First-principles data

Q: What does DFT-r2SCAN give for Pb$_2$AlF$_4$ (#139)?
A: The density is 7.33 g cm⁻³ and the density of states at the Fermi level is 0.35 per eV per atom.

Q: What does r2SCAN+rVV10 give for NaTlPo (Pnma)?
A: The density is 7.34 g cm⁻³ and the cohesive energy (E$_{coh}$) is 2.57 eV atom⁻¹.

Task: estimate the DFT-PBE result for Zn2(NH3)H(BH4)2(NH2) (P1).
Answer: density 1.51 g cm⁻³, energy above the lowest-energy combination of other phases 109 meV per atom and cohesive energy (E$_{coh}$) 2.99 eV atom⁻¹

Q: What does DFT-r2SCAN give for CsRuSe$_2$ (#70)?
A: The density is 5.00 g cm⁻³, the energy above the lowest-energy combination of other phases is 47 meV per atom and the cohesive energy (E$_{coh}$) is 3.74 eV atom⁻¹.

Task: estimate the DFT-PBEsol result for La$_2$CuAuSe$_4$ (#13).
Answer: density 7.59 g cm⁻³

Q: What does DFT-r2SCAN give for EuIrSi$_2$ (#63)?
A: The density is 8.82 g cm⁻³, the energy above the lowest-energy combination of other phases is 9 meV per atom, the cohesive energy (E$_{coh}$) is 5.53 eV atom⁻¹ and the density of states at the Fermi level is 0.73 per eV per atom.

Q: What does DFT-r2SCAN give for MgRu4Sn3 (Im-3m)?
A: The density is 10.24 g cm⁻³, the energy above the lowest-energy combination of other phases is -17 meV per atom, the cohesive energy (E$_{coh}$) is 4.75 eV atom⁻¹ and the density of states at the Fermi level is 0.32 per eV per atom.

Task: estimate the DFT-PBE result for TbMn$_2$Ge$_2$ (#139).
Answer: density 8.14 g cm⁻³, energy above the lowest-energy combination of other phases -38 meV per atom and density of states at the Fermi level 0.48 per eV per atom

Q: What does r2SCAN+U give for CsCo2F7 (Pmc21)?
A: The density is 4.29 g cm⁻³ and the energy above the lowest-energy combination of other phases is 15 meV per atom.

Q: What does DFT-PBE give for half-Heusler HfPdSn?
A: The density is 10.39 g cm⁻³, the energy above the lowest-energy combination of other phases is -127 meV per atom and the cohesive energy (E$_{coh}$) is 5.13 eV atom⁻¹.

Task: estimate the DFT-r2SCAN result for LaCo$_8$Si$_5$ (#140).
Answer: density 7.14 g cm⁻³, energy above the lowest-energy combination of other phases 33 meV per atom, cohesive energy (E$_{coh}$) 5.06 eV atom⁻¹ and density of states at the Fermi level 0.35 per eV per atom

Q: What does DFT-PBE give for full-Heusler Mn$_2$TiSi?
A: The density is 6.39 g cm⁻³, the energy above the lowest-energy combination of other phases is 20 meV per atom, the cohesive energy (E$_{coh}$) is 4.92 eV atom⁻¹ and the density of states at the Fermi level is 0.72 per eV per atom.

Q: What does DFT-PBEsol give for Pb$_3$Tc$_4$O$_{12}$ (#123)?
A: The density is 8.44 g cm⁻³ and the density of states at the Fermi level is 0.24 per eV per atom.

Q: What does DFT-PBE give for rubidium nickel tribromide (RbNiBr$_3$) (#194)?
A: The density is 4.20 g cm⁻³, the energy above the lowest-energy combination of other phases is -1 meV per atom and the cohesive energy (E$_{coh}$) is 2.88 eV atom⁻¹.

Q: What does DFT-r2SCAN give for manganese tribromide (MnBr$_3$) (#167)?
A: The density is 4.63 g cm⁻³, the energy above the lowest-energy combination of other phases is 91 meV per atom, the cohesive energy (E$_{coh}$) is 2.67 eV atom⁻¹ and the density of states at the Fermi level is 0.30 per eV per atom.

Q: What does r2SCAN+U give for LiAg2BiNiO5 (Cmcm)?
A: The density is 7.00 g cm⁻³ and the energy above the lowest-energy combination of other phases is 9 meV per atom.

Q: What does DFT-r2SCAN give for LiIrSiO$_4$ (#74)?
A: The density is 6.93 g cm⁻³, the energy above the lowest-energy combination of other phases is 153 meV per atom and the cohesive energy (E$_{coh}$) is 5.51 eV atom⁻¹.

Q: What does DFT-r2SCAN give for Na2Pd2Sn (P-3m1)?
A: The density is 6.03 g cm⁻³, the cohesive energy (E$_{coh}$) is 3.08 eV atom⁻¹ and the density of states at the Fermi level is 0.298 per eV per atom.

Task: estimate the r2SCAN+D4 result for silver thiophosphate (Ag$_3$PS$_4$) (#31).
Answer: density 4.78 g cm⁻³ and energy above the lowest-energy combination of other phases -19 meV per atom

Q: What does DFT-r2SCAN give for C15 ThOs$_2$?
A: The density is 17.86 g cm⁻³, the cohesive energy (E$_{coh}$) is 7.64 eV atom⁻¹ and the density of states at the Fermi level is 0.766 per eV per atom.

Q: What does DFT-PBE give for MgHfPt2Sb2 (I-42d)?
A: The density is 10.65 g cm⁻³, the energy above the lowest-energy combination of other phases is -100 meV per atom, the cohesive energy (E$_{coh}$) is 4.90 eV atom⁻¹ and the density of states at the Fermi level is 0.01 per eV per atom.

Task: estimate the DFT-r2SCAN result for MnPdAs (P4/nmm).
Answer: density 8.03 g cm⁻³, cohesive energy (E$_{coh}$) 3.82 eV atom⁻¹ and density of states at the Fermi level 0.286 per eV per atom

Task: estimate the DFT-PBE result for BaFeSb$_2$ (#129).
Answer: density 6.19 g cm⁻³, energy above the lowest-energy combination of other phases 111 meV per atom, cohesive energy (E$_{coh}$) 3.49 eV atom⁻¹ and density of states at the Fermi level 0.19 per eV per atom

Q: What does DFT-r2SCAN give for CsMoO$_2$N (#57)?
A: The density is 4.34 g cm⁻³, the energy above the lowest-energy combination of other phases is 63 meV per atom and the cohesive energy (E$_{coh}$) is 5.02 eV atom⁻¹.